We ran r2SCAN on the recoil ejection of Cl from the surface of rearranged form of amorphous InGaZnO4 with OH, then modified (added HCl: 3.4 per nm²) (kick along the outward normal to the Cl atom, which has 1 Cl-Zn bond to the surface and is outermost, 1.16 nm² cell at 0 K) (remark: a learned potential made the glass) and found that its length of its Cl-Zn bond to the surface (before the kick) is 2.18 Å, its Bader charge of the kicked Cl (before the kick) is -0.66 e and its mean Bader charge of the Zn bonded to it (before the kick) is 1.24 e.